Co4Pt5Ni4 (I4/m) / MACE-MPA-0 (machine-learned potential) / Hill shear modulus 89.39 GPa / VRH-averaged elastic modulus E 236.6 GPa / elastic stiffness constant C11 312.0 GPa / elastic stiffness constant C12 172.8 GPa / elastic stiffness constant C13 186.6 GPa / elastic stiffness constant C33 295.8 GPa
Sc3Ti3Zn7 (R3m) / MACE-MPA-0 (machine-learned potential) / Hill shear modulus 36.93 GPa / VRH-averaged elastic modulus E 96.58 GPa / highest Γ-point phonon frequency of the simulation cell 214.7 cm^-1 / E_mix (ref. Sc₆Zn₇ and Ti₆Zn₇, both R3̄m) 35.75 meV atom⁻¹ / Poisson's ratio ν_H in the Hill approximation 0.308 / speed of sound (longitudinal, polycrystalline) 4.879 km s⁻¹
Na2MgCoF6 (R3) / CAM-B3LYP / Hill shear modulus 36.98 GPa / VRH-averaged elastic modulus E 96.28 GPa / elastic stiffness constant C11 138.5 GPa / elastic stiffness constant C12 64.36 GPa / elastic stiffness constant C13 56.84 GPa / elastic stiffness constant C33 104.5 GPa
La₃YNi₄O₁₀ (Pm) / DFT-r2SCAN / Hill shear modulus 61.02 GPa / VRH-averaged elastic modulus E 160.6 GPa / E_mix (ref. La₂Ni₂O₅ and Y₂Ni₂O₅, both P42/m) 7.572 meV atom⁻¹ / Poisson's ratio ν_H in the Hill approximation 0.316 / speed of sound (longitudinal, polycrystalline) 5.890 km s⁻¹ / transverse elastic wave velocity in the polycrystal 3.056 km s⁻¹
W₄SnS₁₀ (Cm) / PET-OMat-S+D3(BJ) (machine-learned potential) / Hill shear modulus 25.79 GPa / VRH-averaged elastic modulus E 65.96 GPa / Poisson's ratio ν_H in the Hill approximation 0.279
Sr₂Ag₂ZrS₅ (C2/m) / DFT-PBEsol / Hill shear modulus 30.98 GPa / VRH-averaged elastic modulus E 81.10 GPa / Poisson's ratio ν_H in the Hill approximation 0.309 / speed of sound (longitudinal, polycrystalline) 4.768 km s⁻¹ / transverse elastic wave velocity in the polycrystal 2.506 km s⁻¹
Bi8O8Te3S (P4/mmm) / MACE-MPA-0 (machine-learned potential) / Hill shear modulus 17.35 GPa / VRH-averaged elastic modulus E 48.78 GPa / highest Γ-point phonon frequency of the simulation cell 462.2 cm^-1 / E_mix (ref. Bi₂O₂S and Bi₂O₂Te, both Pnnm) 15.59 meV atom⁻¹ / Poisson's ratio ν_H in the Hill approximation 0.406
Ni₄Co₈PdPt₃ (P3m1) / PET-OMat-S (machine-learned potential) / Hill shear modulus 90.03 GPa / VRH-averaged elastic modulus E 235.0 GPa / elastic stiffness constant C11 348.8 GPa / elastic stiffness constant C12 153.0 GPa / elastic stiffness constant C13 113.6 GPa / elastic stiffness constant C33 350.4 GPa
TaNb5Co4Cu2 (I4/mmm) / MACE-MPA-0 (machine-learned potential) / Hill shear modulus 45.53 GPa / VRH-averaged elastic modulus E 124.9 GPa / highest Γ-point phonon frequency of the simulation cell 193.4 cm^-1 / E_mix (ref. Ta₃Co₂Cu and Nb₃Co₂Cu, both P4/mmm) -11.42 meV atom⁻¹ / Poisson's ratio ν_H in the Hill approximation 0.372 / speed of sound (longitudinal, polycrystalline) 4.823 km s⁻¹
AgGaSeSO8 (Cm) / DFT-r2SCAN (remark: doubtful: the cell is unstable against strain in DFT) / Hill shear modulus 27.76 GPa / VRH-averaged elastic modulus E 70.92 GPa / Poisson's ratio ν_H in the Hill approximation 0.278 / speed of sound (longitudinal, polycrystalline) 4.473 km s⁻¹ / transverse elastic wave velocity in the polycrystal 2.482 km s⁻¹ / elastic Debye temperature θ_D 351.9 K
Ba₂Rh (P3̄m1) / PET-OMAD-S (machine-learned potential) / Hill shear modulus 18.03 GPa / VRH-averaged elastic modulus E 39.80 GPa / elastic stiffness constant C11 33.76 GPa / elastic stiffness constant C12 9.02 GPa / elastic stiffness constant C13 -3.99 GPa / elastic stiffness constant C33 88.28 GPa
PbGeI₄ (C2/m) / rVV10 / Hill shear modulus 8.06 GPa / VRH-averaged elastic modulus E 21.03 GPa / Poisson's ratio ν_H in the Hill approximation 0.305
NiPd3Au2Zn2 (Fmmm) / SevenNet-l3i5 (machine-learned potential) / Hill shear modulus 42.74 GPa / VRH-averaged elastic modulus E 117.3 GPa / highest Γ-point phonon frequency of the simulation cell 218.7 cm^-1 / Poisson's ratio ν_H in the Hill approximation 0.372 / speed of sound (longitudinal, polycrystalline) 4.122 km s⁻¹ / transverse elastic wave velocity in the polycrystal 1.863 km s⁻¹
MnFe₃Co₁₀ (Pm) / MEAM (force field) / Hill shear modulus 74.10 GPa / VRH-averaged elastic modulus E 196.8 GPa / highest Γ-point phonon frequency of the simulation cell 278.5 cm^-1 / E_mix (ref. Mn₂Co₅ and Fe₂Co₅, both R3̄m) -2.900 meV atom⁻¹ / Poisson's ratio ν_H in the Hill approximation 0.328 / speed of sound (longitudinal, polycrystalline) 5.822 km s⁻¹
Hf₃TiNi₂Si₄ (Amm2) / MACE-MPA-0 (machine-learned potential) / Hill shear modulus 84.15 GPa / VRH-averaged elastic modulus E 214.1 GPa / highest Γ-point phonon frequency of the simulation cell 382.1 cm^-1 / E_mix (ref. Ti₂NiSi₂ and Hf₂NiSi₂, both P4/mbm) -0.556 meV atom⁻¹ / Poisson's ratio ν_H in the Hill approximation 0.272 / speed of sound (longitudinal, polycrystalline) 5.494 km s⁻¹
InGa₃Se₄ (P2/m) / PET-MAD-S 1.6+D3(BJ) (machine-learned potential) / Hill shear modulus 17.82 GPa / VRH-averaged elastic modulus E 44.98 GPa / Poisson's ratio ν_H in the Hill approximation 0.262